Simulation summary

At the SevenNet-l3i5 (machine-learned potential) level, a neutral cadmium antisite on the phosphorus site (next to 1 Cd and 3 Si) in cadmium silicon diphosphide (CdSiP<sub>2</sub>) in No. 156 (pure-element reservoirs, 36-atom supercell) shows a formation energy of 0.36 eV.
At the PBE0 level, AlInSc<sub>6</sub>N<sub>8</sub> in No. 47 shows a calculated widest band gap in the vicinity of the Fermi level of 2.346 eV and a calculated ε(lowest unoccupied) − ε(highest occupied) of 2.346 eV.